With PBE+D3(BJ), we obtain for substitutional I in Se (space group #152) (1 in 27) a lattice constant a of 4.062 Å, a lattice constant c of 5.239 Å, a mean distance from the doped site to its 2 nearest neighbours of 2.819 Å and a change in volume per atom of 1.786 %.

Calculations on Al₃As₂Sb (space group #119) with DFT (r2SCAN) yield a lattice constant a of 4.134 Å, a lattice constant c of 17.53 Å, a density of 3.908 g/cm³, a mean distance to the nearest neighbour of 2.509 Å and a mean distance from Sb to its 4 nearest neighbours of 2.626 Å.

Calculations on Sc3InAlN5 (space group I4mm) with DFT (PBEsol) yield a lattice constant a of 3.150 Å, a lattice constant c of 22.23 Å, a density of 5.219 g/cm³, a mean distance to the nearest neighbour of 2.130 Å and a shortest distance between two atoms of 2.021 Å.

Calculations on rutile RuO₂ with DFT (PBE) yield a lattice constant a of 4.520 Å, a lattice constant c of 3.118 Å, a density of 6.935 g/cm³, a mean distance to the nearest neighbour of 1.954 Å and a shortest distance between two atoms of 1.954 Å. Experimentally, it has a = 4.51, c = 3.11 Å (tetragonal) and a density of 6.97 g/cm³ (tetragonal, relative density).

With DFT (PBE), we obtain for CdZn₅S₆ (space group #156) a lattice constant a of 3.900 Å and a lattice constant c of 19.27 Å.

Calculations on LaB₃C₃ (space group #160) with DFT (PBEsol) yield a lattice constant a of 6.136 Å, a lattice constant c of 6.314 Å, a density of 5.017 g/cm³, a mean distance to the nearest neighbour of 1.681 Å and a mean distance from La to its 6 nearest neighbours of 2.638 Å.

Calculations on Hg substituting for In in CuPt-ordered InGaSb2 (space group R3m) (1 in 7) with DFT (PBE) yield a lattice constant a of 4.528 Å, a lattice constant c of 22.40 Å, a mean distance from the doped site to its 4 nearest neighbours of 2.802 Å and a change in volume per atom of -0.463 %.

Calculations on Te at the S position (site 5 of 6) in MgZn₂S₃ (space group #156) (1 in 24) with DFT (PBEsol) yield a lattice constant a of 3.867 Å, a lattice constant c of 19.11 Å, a mean distance from the doped site to its 4 nearest neighbours of 2.608 Å and a change in volume per atom of 1.638 %.